Simulation summary

According to DFT-LDA, In2GaAlSb4 (space group Pmm2, no. 25) (+2% strain along the [010] axis, no transverse cell relaxation) (remark: doubtful) has an energy difference ΔE with respect to the unstrained lattice of 3.169 meV atom⁻¹.

At the PBEsol+D3(BJ) level, CaSO4 (space group F-43m, no. 216) (+2% [111] uniaxial strain) shows an energy difference ΔE with respect to the unstrained lattice of 0.568 meV atom⁻¹ and a tension-positive uniaxial stress of 0.374 GPa.